Computed values

r2SCAN-D4//ωB97X-D3(BJ) gives the gas-phase dissociative ionization e⁻ + ReO2Cl → ReOCl + O⁺ + 2 e⁻ (remark: not checked against measurements) a thermodynamic threshold energy at 0 K of 20.69 eV. B2GP-PLYP-D3(BJ)//ωB97X-D3(BJ) predicts that the reaction ZrCl₃Br(g) + e⁻ → ZrCl₂Br⁺(g) + Cl(g) + 2e⁻ (remark: not checked against measurements) has a thermodynamic threshold energy at 0 K of 12.68 eV. PBE0-D3(BJ)//ωB97X-D3(BJ) predicts that the gas-phase dissociative electron attachment e⁻ + tBu-dad → (CH3)3CNCHCHNC(CH2)(CH3)2⁻ (rearranged) + H (parent molecule: 1,4-di-tert-butyl-1,4-diazabutadiene) (remark: not checked against measurements) has a thermodynamic threshold energy at 0 K of 2.42 eV. CCSD(T)//ωB97X-D3(BJ) gives the ionizing electron–SnH₂(NH₂)₂ collision producing SnH₂(NH₂) + NH₂⁺ + 2e in the gas phase (remark: not checked against measurements) a thermodynamic threshold energy at 0 K of 14.31 eV. PBE0-D3(BJ)//ωB97X-D3(BJ) predicts that the ionizing electron–Os(OH)₃ collision producing Os(OH)₂ + OH⁺ + 2e in the gas phase (remark: not checked against measurements; includes a large, rough spin-orbit shift; a ground state's spin is unsure) has a thermodynamic threshold energy at 0 K of 16.44 eV. CCSD(T)//ωB97X-D3(BJ) predicts that the reaction Ga(O)H(g) + e⁻ → GaH⁺(g) + O(g) + 2e⁻ (remark: not checked against measurements) has a thermodynamic threshold energy at 0 K of 12.91 eV. B2GP-PLYP-D3(BJ)//ωB97X-D3(BJ) gives the ionizing electron–Mo(CO)₂(NO) collision producing Mo(CO)(NO) + CO⁺ + 2e in the gas phase (remark: not checked against measurements; spin-contaminated; a ground state's spin is unsure) a thermodynamic threshold energy at 0 K of 15.92 eV. PBE0-D3(BJ)//ωB97X-D3(BJ) predicts that the gas-phase ion-pair formation e⁻ + WO2(NMe2) → WO2⁻ + NMe2⁺ + e⁻ (remark: not checked against measurements; a ground state's spin is unsure; the ion is taken intact, though it has a lower isomer) has a thermodynamic threshold energy at 0 K of 10.89 eV. PBE0-D3(BJ)//ωB97X-D3(BJ) gives the gas-phase dissociative ionization e⁻ + HiPr-fmd → iPr-fmd⁺ (rearranged) + H + 2 e⁻ (parent molecule: N,N'-diisopropylformamidine) a thermodynamic threshold energy at 0 K of 9.64 eV. CCSD(T)//ωB97X-D3(BJ) predicts that the gas-phase dissociative ionization e⁻ + benzotriazole → C6H4N3 (SMILES c1ccc2c(c1)[N]N=N2) + H⁺ + 2 e⁻ has a thermodynamic threshold energy at 0 K of 18.02 eV. PBE0-D3(BJ)//ωB97X-D3(BJ) gives F⁻ production by DEA to gas-phase TaF₃(OH) with TaF₂(OH) as the neutral fragment (remark: not checked against measurements) a thermodynamic threshold energy at 0 K of 2.53 eV. CCSD(T)//ωB97X-D3(BJ) predicts that the electron-attachment-induced fragmentation of vapor-phase SiHFBrI into SiFBrI⁻ and neutral H (remark: not checked against measurements) has a thermodynamic threshold energy at 0 K of 0.78 eV.